Calculated properties

With HISS, we obtain for an In vacancy near the interface of pseudomorphic In0.5Ga0.5As on InP(001) (2.2-Å depth into In0.5Ga0.5As relative to interface 1, bonded to 4 As atoms) (remark: one site in one model; a nearby site is lower; a lower state of another sort isn't counted; a broken-symmetry spin state; the same calculation in HSE06 missed its lab check) a Hubbard U of the defect level, U_eff, with q = -2 as the middle charge state of 0.06 eV. Calculations on the reaction Ru(EtCp)(dmpd)* + O* → Ru(dmpd)* + cyclo[C(CH2CH3)(O)CHCHCHCH]* on Ru(10-15) precovered with 5.9 O per nm² (1.69 nm² cell, dmpd: 2,4-dimethylpentadienyl) with rev-vdW-DF2 (remark: the barrier may be far too high, as the path may not begin at the reactant's lowest pose; the layer rearranges into a higher form than its reference, and a lower one may exist; the search may have missed a lower arrangement of the layer; the barrier may be too low, as DFT didn't follow the whole path; DFT didn't follow the whole path; the saddle is mainly another motion than the bond's breaking) yield a length of the breaking Ru-C bond in the transition state of 2.30 angstrom, a C-O separation at the saddle point for the nascent bond of 1.44 angstrom, a magnitude of the TS imaginary frequency with the slab atoms held fixed of 56 cm⁻¹, a total net Bader charge of the adsorbed species in the TS geometry of -0.41 e and a change in forward activation energy on including zero-point energy of 0.00 eV. With ωB97M-V/C-PCM//B3LYP-D4 with no outer waters, we obtain for aqueous complex formation ([Fe(CN)(H2O)5]^2+ + CN^- = [Fe(CN)2(H2O)4]^+ + H2O) (ligand, in any protonation state: cyanide) (remark: the same calculation in ωB97M-V/SMD missed its lab check) a log stability constant (log₁₀ K) at 25 °C of 11.4. With harmonic transition-state theory on r2SCAN+rVV10//rev-vdW-DF2, we obtain for the reaction HCl* → Cl* + H* on Si-terminated IrSi(011) (axes b < a < c) precovered with 5.1 OH per nm² (lateral cell area: 1.57 nm²) (remark: the same calculation in rev-vdW-DF2 missed its lab check on clean surfaces' barriers; any barrier to entering the layer is left out) a log₁₀ of the reaction probability per gas-surface collision at 300 °C, without blocking by the layer of -0.1. With r2SCAN-D4/SMD//B3LYP-D4, we obtain for Si–Si bond rupture in aqueous medium with F⁻ as the etching species (silicon represented by the cluster SiH(SiH3)2–SiH3) (1 additional explicit water molecule(s), etchant 1 mol/L, associative pathway) (remark: this method missed its lab check; the change with temperature is unreliable; with so few waters the barrier may be far off) a decadic logarithm of the Eyring–Polanyi rate per bond in s⁻¹ at 80 °C with etchant at 1 mol dm⁻³ of 0.1. Calculations on V/N co-substituted anatase TiO2 with 1 V on the Ti sublattice and 1 N on the O sublattice per 16 f.u. (lowest in energy of the configurations tested, no applied stress, space group Pm) with DFT-PBEsol (remark: not checked against measurements) yield a lowest zone-center optical phonon frequency of the 48-atom cell without LO-TO splitting of 68 cm⁻¹ and a max. optical phonon freq. at Γ (48-atom cell, no NAC) of 1000 cm⁻¹. With DFT (r2SCAN), we obtain for an O atom (bonded to 1 In, 1 Ga and 1 Zn; 2.80 Å from the defect) at an O vacancy holding two H (charge +2; as one H on metal and a hydroxyl; the missing O was bonded to 1 In and 2 Ga; nearest metals Ga at 1.9 Å, In at 1.9 Å, Ga at 3.1 Å, Ga at 3.2 Å and Ga at 3.6 Å) in amorphous In-Ga-Zn oxide (In:Ga:Zn = 2:3:1) (remark: not checked against measurements; a learned potential made the glass; includes a lasting rearrangement of the glass; without the cell's charged background, about 0.2 eV higher per unit of positive charge; with the core hole its sign may differ) an O 1s BE shift (initial state only) vs. mean O BE of the defect-free film of -0.11 eV and an initial-state oxygen 1s core-electron binding energy minus that of the same atom without the defect of 0.06 eV. Calculations on the reaction Si-N + H2 → Si-H + H-N of one molecule with one Si-N bond in a-SiCN:H with 21 at.% H (modeled as Si46N32C26H28) (at one 1.87 Å bond picked for a low transition state, with the attacked Si bonded to 3 N and 1 C, and the leaving N to 3 Si at angles of 108° and 133° to the bond, with the molecule beside it, before it reacts) with r2SCAN+rVV10 (remark: the glass is a bond-switching model) yield a partial charge of the attacked silicon from Bader analysis of 2.97 e, a Bader charge of the leaving nitrogen of -2.23 e, a Bader charge on the attacking H atom of the molecule of -0.07 e and a Bader charge on the transferred H atom of 0.02 e. With LAK on r2SCAN geometries, we obtain for an O atom (bonded to 3 In and 1 Zn; 3.49 Å from the defect) at interstitial H (charge +1; as a hydroxyl; nearest metals Zn at 2.5 Å, In at 2.8 Å, In at 2.9 Å, In at 2.9 Å and In at 3.0 Å) in a-In–Ga–Zn–O with cation ratio In:Ga:Zn = 10:1:1 (remark: such values missed their lab check; a learned potential made the glass) a ¹⁷O NMR quadrupolar coupling parameter C_Q of 3.14 MHz. With DFT (LDA), we obtain for polar orthorhombic (Pca21) Hf0.5Zr0.5O2 with Y on 3.12% of the cation sites and P on 3.12% of the cation sites (stress-free, one quasi-random Hf15Zr15YPO64 cell, uniform polarization reversal through the tetragonal structure) (remark: not checked against measurements; probably an upper bound) a ΔEsw (switching barrier) of 23.2 meV per formula unit. With rev-vdW-DF2, we obtain for MoSSe (S-Mo-Se upward) atop MoSSe (Se-Mo-S upward), AbA AbA stacked (biaxial strain of -4%, stacking sequence read from the bottom up, capital letters denote anions) (remark: not checked against measurements; sensitive to the choice of valence shells) a relative stacking energy (AbA BcB set to zero) of 67.38 meV per unit cell and an interlayer spacing d (between the facing atomic planes) of 3.625 angstrom. Calculations on a free-standing (0001) slab, 1.75 nm thick, of TaSi2 (space group #180) (8-layer slab at 300 K, current in the [11-20] direction, from site projections within atomic spheres) with DFT (r2SCAN) yield a layer-resolved ballistic conductance fraction (layer 7 from the top, mixed Ta–Si plane) of 9.0 % and a layer-resolved ballistic conductance fraction (layer 8 from the top, mixed Ta–Si plane) of 24.7 %. Calculations on Zr(NEtMe)4 adsorbed on bare InP(110) (undissociated, 0.51 molecules/nm²) with r2SCAN+rVV10 yield a surface preparation energy (distortion to the adsorption geometry) of 0.49 eV, an E_def(adsorbate) of 1.37 eV, an interaction energy between the distorted adsorbate and distorted surface of -4.02 eV and a nonlocal correlation contribution to the adsorption energy (dispersion) of -1.01 eV. With r2SCAN+rVV10, we obtain for the band of the Mo-N stretch of N bonded to two C and two Mo (mixed with the skeletal bend at N bonded to two C and two Mo; one mode per cell) at the reacting site after the step NMe2* → MeN=CH2* + H* (earlier: NMe2 is adsorbed alone) on bare molybdenum (110) substrate (A_cell = 1.1 nm²) (remark: such values missed their lab check in r2SCAN+rVV10; the product may have lower forms) a harmonic normal-mode frequency of 435 cm⁻¹ and a vibrational wavenumber in the harmonic approximation with hydrogen exchanged for deuterium of 403 cm⁻¹. With DFT (r2SCAN), we obtain for Ge-substituted Zn2SnO4 (P4122) (3.12% Zn-site substitution, [Ge] = 7.7×10²⁰ cm⁻³) (neutral dopant in a periodic supercell, site coordinated by 6 O, undoped r2SCAN lattice parameters, site symmetry 2, without SOC) (remark: not checked against measurements; another form is close in energy, and other methods may prefer it) a height of the Fermi level above the conduction band bottom for rigid-band doping of the pure crystal to the same free-electron density of 1.380 eV and a density of states at EF with the host bands unperturbed and EF shifted to give the same electron concentration of 2.2e+21 per eV per cm³. With harmonic transition-state theory on r2SCAN+rVV10//rev-vdW-DF2, we obtain for the reaction HI* + O* → OH* + I* on Al-terminated Ni2Al3(10-11) (remark: the same calculation in rev-vdW-DF2 missed its lab check on barriers) a common logarithm of the rate constant of the forward reaction in s⁻¹ per site, at 200 °C and unit coverages of 11.0, a common logarithm of the rate constant of the forward reaction in s⁻¹ per site, at 300 °C and unit coverages of 11.2, a common logarithm of the rate constant of the forward reaction in s⁻¹ per site, at 400 °C and unit coverages of 11.3 and a log10 of the reverse rate coefficient in s⁻¹ per surface site at 300 °C, for unit coverages of the reacting species of -1.6. Calculations on the C54 TiSi2(001)/3C-SiC(111) (Si-terminated) coincidence interface with Mg at a substitutional Ti site (substituting on the most compressed Ti site, one solute atom per 0.59 nm², matched at 3:7 surface cells, rotated by 10.7°, SiC strained by 1.6% and 1%, with a the shortest axis and c the longest) with DFT (r2SCAN) (remark: not checked against measurements; an idealized interface, with no sites tried inside the SiC) yield a ΔE_seg from a substitutional site in bulk TiSi2 (negative = attractive) of -0.46 eV. With r2SCAN on HSE06 geometries, we obtain for an Al substitutional on Mg complexed with a B substitutional on Mg in rock-salt MgO (charge +1, spin 1/2, about Cs symmetry, nucleus: Mg with 6 O at 2.04 to 2.12 Å and 1 B at 2.53 Å, 2.53 Å from the atom with the most spin) (remark: the isotropic part lacks core polarization) an isotropic hyperfine constant a(²⁵Mg) of -4.12 MHz and a b(²⁵Mg) = (A∥ − a)/2 of -0.14 MHz. Calculations on a single Zr adatom at a B step (with a triangular microfacet) of Pt(111) with transition-state theory on PBEsol (remark: the same calculation in r2SCAN+rVV10 missed its lab check on barriers; the adatom is metastable, as it's lower once it enters or rearranges the surface) yield a single-path rate of adatom descent at the step via the hopping mechanism at 25 °C of 310 s⁻¹, a single-path rate of adatom descent at the step via the hopping mechanism at 100 °C of 29000 s⁻¹, a single-path rate of adatom descent at the step via the hopping mechanism at 250 °C of 5.2e+06 s⁻¹ and a single-path rate of adatom descent at the step via the hopping mechanism at 400 °C of 9.2e+07 s⁻¹. With binary-encounter-Bethe (BEB) theory on G0W0 levels//ωB97X-D3(BJ), we obtain for gaseous allyl (name: allyl radical) (remark: not checked against measurements) an electron impact energy at maximum σ_ion of 72 eV. Calculations on Ga_Hf near the a-HfO2/a-InGa3Zn2O8 interface (1.7 Å into the amorphous HfO2 from interface 1, at a site bonded to 5 O, Fermi level at the VBM of amorphous InGa3Zn2O8, against α-Ga and hcp Hf) with HISS (remark: one site in one model; a hybrid's energy for a metal is a doubtful reference; not checked against measurements) yield a defect formation energy E_f for q = 0 of 7.27 eV and a defect formation energy E_f for q = -1 of 8.87 eV. Calculations on a C atom (bonded to 2 H and 2 C; one of 2 alike) of intact adsorbed Ru(EtCp)2 on bare monoclinic HfO2(001) (coverage 0.95 per nm²) with PBEsol ΔSCF on r2SCAN+rVV10 geometries (remark: not checked against measurements; the surface is metastable, as it has a lower form; partly dissociated, with a bond stretched by over 18%; a bond of the surface opens) yield a core-level C 1s binding-energy shift (relative to C bonded to 2 H and 2 C in gaseous Ru(EtCp)2) of -0.10 eV. With r2SCAN on HSE06 geometries, we obtain for a Mg substitutional complexed with an O substitutional in diamond (C) (charge +1, spin 3/2, about Cs symmetry, nucleus: C with 3 C at 1.49 to 1.50 Å and 1 Mg at 2.35 Å, with the most spin) (remark: the ground state is unsure; in a test radical the isotropic part was over 25% off the all-electron value) a ¹³C Fermi contact term a of 61.8 MHz and an axial component b of the carbon-13 hyperfine tensor (A∥ = a + 2b) of 26.2 MHz. Calculations on a free-standing (101)-oriented anatase TiO2 film (I41/amd, 6 cation layers thick) (bare 2×1 supercell of 39 Å² with 1 Si substituting for Ti, dopants in cation layer 2 from the surface) with r2SCAN+rVV10 (remark: not checked against measurements) yield an average effective coordination number of Si of 5.9, an average nearest-neighbor bond length of Si of 1.798 angstrom, an avg. Si partial charge (Bader) of 3.25 e and a mean bond-vector change far from the dopant atoms of 0.01 angstrom.